DFT results

* Pd3S2 (R32): TM DOS near EF (about ±0.2 eV) 0.372 states/eV per atom